Computed values

rhombohedral Sc₃RhO₆ [R3̄, #148]
functional: r2SCAN meta-GGA
average volume per atom: 11.6 Å³/atom